Simulation summary

Calculations on the neutral point defect Cu_i in ordered In0.25Ga0.5Al0.25As in C2/m (32 atoms/cell) with DFT (r2SCAN) yield a density of states within about 0.4 eV of the Fermi level of 0.291 states/eV per atom. Calculations on TiNiCuZn in F-43m with rev-vdW-DF2 yield a density of states within about 0.4 eV of the Fermi level of 0.719 states/eV per atom. Calculations on Ga substituting for Nb in C15 NbCr2 in Fd-3m (1 in 8) with DFT (LDA) yield a density of states within about 0.4 eV of the Fermi level of 0.947 states/eV per atom. Calculations on Mg10NiRh7Bi2 in I4/mmm (far pair) with DFT (r2SCAN) yield a density of states within about 0.4 eV of the Fermi level of 0.448 states/eV per atom. With r2SCAN+rVV10, we obtain for a neutral Sc vacancy (next to 12 Fe, 1 Sc and 3 Ti) in Sc3TiFe8 in R3m (36-atom cell) (remark: doubtful) a density of states within about 0.4 eV of the Fermi level of 0.711 states/eV per atom, a spin polarisation near the Fermi level of -42.09 %, a net spin moment of the cell of 42.44 μB and a largest spin moment on one atom of 2.555 μB. With DFT-PBEsol, we obtain for the point defect Ge_Sn (site 1 of 2) in InSn3Te4 in P4/mmm (substituted fraction x = 1/12) a density of states within about 0.4 eV of the Fermi level of 0.273 states/eV per atom. Calculations on a neutral Sn vacancy in Y2SnC in R-3m (28-atom cell) with hybrid DFT (HSE06) yield a density of states within about 0.4 eV of the Fermi level of 0.286 states/eV per atom. Calculations on α-SnO in P4/nmm with optB88-vdW yield a density of states within about 0.4 eV of the Fermi level of 0.048 states/eV per atom. With r2SCAN+D3(BJ)-ATM, we obtain for the neutral point defect C_i in Ca6Zn5Sn in Immm (24 atoms/cell) a density of states within about 0.4 eV of the Fermi level of 0.458 states/eV per atom. Calculations on the point defect In_Al (site 1 of 2) in ordered W1.5Mo1.5Al in Pmm2 (substituted fraction x = 1/8) with DFT (r2SCAN) yield a density of states within about 0.4 eV of the Fermi level of 0.404 states/eV per atom. Calculations on the point defect Pt_Fe (next to 4 Al and 4 Fe) in Fe3Al in Fm-3m (x_Pt = 8.33%) with hybrid DFT (HSE06) yield a density of states within about 0.4 eV of the Fermi level of 0.283 states/eV per atom, a spin polarisation near the Fermi level of -13.31 %, a net spin moment of the cell of 31.22 μB and a largest spin moment on one atom of 3.157 μB. With HISS, we obtain for the point defect S_N (site 1 of 2) in Hf4SiN3 in P63/mmc (substituted fraction x = 1/18) (remark: doubtful: the k-mesh, or the interpolation on it, may be too coarse) a density of states within about 0.4 eV of the Fermi level of 0.297 states/eV per atom. Calculations on Sr9YAg4Zn2 in P1 (close pair) with r2SCAN+SOC yield a density of states within about 0.4 eV of the Fermi level of 0.815 states/eV per atom. Calculations on the point defect Zn_Al (5-fold site) in La2Ag2Al3 in C2/m (substituted fraction x = 1/12) with hybrid DFT (HSE06) yield a density of states within about 0.4 eV of the Fermi level of 0.523 states/eV per atom. With r2SCAN+D3(BJ), we obtain for the point defect Cl_Se (next to 2 Ta and 1 W) in TaWS3Se in P1 (substituted fraction x = 1/4) a density of states within about 0.4 eV of the Fermi level of 0.339 states/eV per atom. With rev-vdW-DF2, we obtain for Ta in P63/mmc a density of states within about 0.4 eV of the Fermi level of 0.751 states/eV per atom.